Simulation summary

B<sub>2</sub>AsP (No. 122) was studied in DFT (r2SCAN), where its formation energy equals -0.29 eV per atom.
Within r²SCAN+rVV10, NaSr<sub>2</sub>Zr<sub>5</sub>Zn<sub>14</sub> (No. 160) is found to have a formation energy of -0.30 eV per atom.